First-principles data

Formula  Space group  Case  Method  Result
Pt<sub>7</sub>MgCa<sub>2</sub>P<sub>3</sub>  I-4m2, No. 119  Mg<sub>i</sub><sup>0</sup> defect, supercell of 26 atoms  HISS  electronic DOS in a window of about ±0.4 eV centered on the Fermi energy 0.214 states/eV per atom
HfZrNb2Si2  I4mm  Bi substituting for Si (next to 4 Hf, 4 Nb and 1 Zr), 1 in 10  DFT-r2SCAN  electronic DOS in a window of about ±0.4 eV centered on the Fermi energy 0.436 states/eV per atom
Cu<sub>3</sub>Ag<sub>2</sub>  P4/nmm, No. 129  -  DFT-PBEsol  electronic DOS in a window of about ±0.4 eV centered on the Fermi energy 0.295 states/eV per atom
Nb<sub>3</sub>Ta<sub>2</sub>C<sub>4</sub>  C2/m, No. 12  Nb<sub>Ta</sub><sup>0</sup> defect, supercell of 27 atoms  DFT-PBEsol  electronic DOS in a window of about ±0.4 eV centered on the Fermi energy 0.327 states/eV per atom
AlIn<sub>3</sub>AsSb<sub>3</sub>  P3m1, No. 156  S<sub>As</sub> defect, substitution level 1/4  rev-vdW-DF2  electronic DOS in a window of about ±0.4 eV centered on the Fermi energy 0.113 states/eV per atom
CdAl<sub>7</sub>In<sub>6</sub>Mg<sub>2</sub>Sr<sub>4</sub>  P-42m, No. 111  far configuration  OFR2  electronic DOS in a window of about ±0.4 eV centered on the Fermi energy 0.281 states/eV per atom
TiNbZn4  F-43m  neutral B interstitial, 24-atom cell  DFT-HSE06  electronic DOS in a window of about ±0.4 eV centered on the Fermi energy 0.534 states/eV per atom
Cr<sub>4</sub>TaSc  F-43m, No. 216  -  DFT-HSE06  electronic DOS in a window of about ±0.4 eV centered on the Fermi energy 0.395 states/eV per atom
C15 Cr<sub>2</sub>Nb  -  -  OFR2  electronic DOS in a window of about ±0.4 eV centered on the Fermi energy 1.082 states/eV per atom
SmCuPb  Cmc21  -  DFT-r2SCAN  electronic DOS in a window of about ±0.4 eV centered on the Fermi energy 1.081 states/eV per atom; spin polarization around the Fermi energy 51.53 %; highest spin moment of any atom 5.259 μ_B
AlCu<sub>2</sub>Ti  P4mm, No. 99  V<sub>Ti</sub><sup>0</sup> defect (site 3 of 3), supercell of 48 atoms  LDA (VWN)  electronic DOS in a window of about ±0.4 eV centered on the Fermi energy 0.577 states/eV per atom
AuRhMg<sub>2</sub>  P4/mmm, No. 123  V<sub>Rh</sub><sup>0</sup> defect, supercell of 32 atoms  AM05  electronic DOS in a window of about ±0.4 eV centered on the Fermi energy 0.317 states/eV per atom